Calculated properties

Tl2Cu2PaS4 (space group C2/m) by r²SCAN → magnetization M 0.1 μ_B/atom
Cs3PrTb2S6 (space group C2/m) by r²SCAN+rVV10 → mean atomic volume 30 Å3/atom
Sn2Se3S (space group P-1) by r²SCAN+rVV10 → mean Bader effective charge QB of Sn 1.46 e, mean Bader effective charge QB of Se -0.68 e, mean Bader effective charge QB of S -0.86 e
Ca2ZnAsP (space group Cmc21) by r²SCAN → modulus of elasticity in shear 34.6 GPa, Young modulus 85.6 GPa, transverse contraction ratio 0.24, crystal density 3.67 g/cm3, modulus of hydrostatic compression 52.0 GPa, elastic anisotropy index Aᵁ 0.68
Fr5ReO6 (space group C2/m) by r²SCAN → VB1–VB2 splitting 0.01 eV
barium metaniobate (BaNb2O6) (space group Pbam) by r²SCAN → unsigned quadrupole coupling constant (QCC) of Nb 52.2 MHz, position of the highest-frequency peak in the niobium NQR spectrum 8.16 MHz
CaRh6As4 (space group P-6m2) by r²SCAN (remark: metallic, and in good metals electrons carry most of the heat) → carrier thermal conductivity at 300 K according to the Wiedemann–Franz law 12 W/mK, bulk/shear modulus ratio 2.79, vl 5.43 km/s, transverse sound velocity 2.67 km/s, vm 3.00 km/s, θD 358 K, minimal lattice thermal conductivity (k_min) 0.96 W/mK
Rb2PuO4 (space group I4/mmm) by r²SCAN+U → mean atomic volume 19 Å3/atom
KNaTlF5 (space group C2/c) by HSE → theoretical band-gap energy 5.2 eV
Fr2NiPo2 (space group Immm) by r²SCAN+rVV10 → ΔE_hull 139 meV atom⁻¹, crystal density 7.62 g/cm3, formation enthalpy with spin-orbit coupling -0.520 eV atom⁻¹
K3CeCr2O8 (space group Cm) by r²SCAN+U shifted to the HSE06 gap → refractive index in the long-wavelength limit 2.13, electronic part of the relative permittivity (εel) 4.54, refractive index n (λ = 589 nm) 2.07, long-wavelength birefringence 0.068, birefringence value (Δn) at λ = 589 nm 0.373, direct absorption onset at α = 1 μm⁻¹ 1.74 eV
EuYbInS4 (space group Pnma) by r²SCAN+rVV10 → sulfur 3p density of states at the Fermi energy per eV per sulfur atom 0.087
Ti3FeRu4 (space group P4/mmm) by r²SCAN → L* (CIELAB colour) 81, CIELAB a* 0.00, b* (CIELAB color) -1, CIELAB chroma C* 1
La3BiSe6 (space group Cmc21) by HSE → theoretical smallest direct band-gap energy Eg,dir 2.04 eV, theoretical electronic band gap Eg with SOC included 1.70 eV, theoretical direct band gap with SOC 1.72 eV
SrVCoAs2 (space group I-4m2) by r²SCAN → electric field gradient Vzz at As 6.49 ×10²¹ V/m², η of the EFG at As 0.36, unsigned quadrupole coupling constant (QCC) of As 48.8 MHz, position of the highest-frequency peak in the arsenic NQR spectrum 24.9 MHz
K2ZrGe2O6 (space group C2/m) by r²SCAN → unsigned quadrupole coupling constant (QCC) of Zr 8.67 MHz, position of the highest-frequency peak in the zirconium NQR spectrum 2.42 MHz, electric field gradient Vzz at Ge -3.55 ×10²¹ V/m², η of the EFG at Ge 0.05, unsigned quadrupole coupling constant (QCC) of Ge 16.8 MHz, position of the highest-frequency peak in the germanium NQR spectrum 2.81 MHz
FrCuNpSe3 (space group Cmcm) by r²SCAN+rVV10 → minimum Cu–Se interatomic distance 2.42 Å, minimum Np–Se interatomic distance 2.81 Å, minimum Fr–Se interatomic distance 3.66 Å
AgSb2TeS3 (space group R-3m) by r²SCAN+rVV10 → elastic constant C11 90.2 GPa, elastic constant C12 59.7 GPa, elastic constant C13 40.1 GPa, elastic constant C33 68.8 GPa, elastic constant C44 9.6 GPa, elastic constant C14 3.7 GPa
Cu3Co9O16 (space group C222) by r²SCAN+U → ΔE_hull 17 meV atom⁻¹, crystal density 6.25 g/cm3
Zr5InBi3 (space group P63/mcm) by r²SCAN → unscreened free-electron (Drude) plasma energy 2.23 eV, lowest bare plasma energy over all polarisations 2.16 eV, lowest bulk plasmon energy 16.37 eV, negative of the ratio of the real to the imaginary part of the permittivity at 633 nm 0.09, solar-weighted absorptance of an optically thick sample 44 %, visible light transmission (VLT) through a 10 nm film 27 %
Rb3Sm2TbTe6 (space group C2/m) by r²SCAN+rVV10 → electron effective mass m* 0.49 m_0
NiAu2F8 (space group C2) by r²SCAN+U+rVV10 → mean Bader effective charge QB of Ni 1.55 e, mean Bader effective charge QB of Au 1.59 e, mean Bader effective charge QB of F -0.59 e
MgPdAgGe (space group F-43m) by r²SCAN → ε2 at 3 eV excluding the intraband (Drude) term 15, ε2 at 5 eV excluding the intraband (Drude) term 5.2
MgRh6Zn (space group C2/m) by r²SCAN → ε2 at 0.5 eV excluding the intraband (Drude) term 117, ε2 at 0.75 eV excluding the intraband (Drude) term 85, ε2 at 1 eV excluding the intraband (Drude) term 65, ε2 at 1.25 eV excluding the intraband (Drude) term 55, ε2 at 1.5 eV excluding the intraband (Drude) term 47, ε2 at 2 eV excluding the intraband (Drude) term 36
BaZnBe2O4 (space group P-62c) by r²SCAN + SOC → VB spin splitting 0.00 meV, conduction band spin-splitting energy 0.00 meV
FeNF2 (space group C2/m) by r²SCAN+U+rVV10 shifted to the HSE06 gap → direct absorption onset at α = 1 μm⁻¹ 4.85 eV, theoretical energy difference ΔE (absorption onset minus band gap) 0.82 eV, direct absorption onset at α = 10 μm⁻¹ 8.29 eV, α_dir(589 nm) 0.00 per μm, limiting efficiency of a 0.5-micrometre-thick solar cell based on the direct absorption spectrum 0.0 %
NaBiMoO4(SO4) (space group I-4) by r²SCAN → unsigned quadrupole coupling constant (QCC) of Bi 219 MHz, position of the highest-frequency peak in the bismuth NQR spectrum 36.4 MHz, electric field gradient Vzz at Mo 5.14 ×10²¹ V/m², η of the EFG at Mo 0.00, unsigned quadrupole coupling constant (QCC) of Mo 2.73 MHz, position of the highest-frequency peak in the molybdenum NQR spectrum 0.820 MHz
NbTe3 (space group Cmcm) by r²SCAN+rVV10 → R(450 nm) 47 %, R(550 nm) 41 %, R(633 nm) 41 %, R(650 nm) 41 %
Sr2CaPd6PtB2 (space group R-3m) by r²SCAN → minimum Pd–B interatomic distance 2.14 Å, minimum Pd–Pt interatomic distance 2.89 Å, minimum Ca–Pd interatomic distance 3.13 Å, minimum Sr–Pt interatomic distance 3.25 Å
LiRh3Cd4 (space group I4/mmm) by r²SCAN → electric field gradient Vzz at Li 0.00 ×10²¹ V/m², electric field gradient Vzz at Cd -5.02 ×10²¹ V/m², η of the EFG at Cd 0.87
La2ScSn2 (space group P4/mbm) by r²SCAN → electric field gradient Vzz at La 5.30 ×10²¹ V/m², η of the EFG at La 0.12, unsigned quadrupole coupling constant (QCC) of La 26.4 MHz, position of the highest-frequency peak in the lanthanum NQR spectrum 5.64 MHz, electric field gradient Vzz at Sc 3.19 ×10²¹ V/m², η of the EFG at Sc 0.00
PrPdHg (space group P-62m) by r²SCAN → R(450 nm) 45 %, R(550 nm) 51 %, R(633 nm) 51 %, R(650 nm) 52 %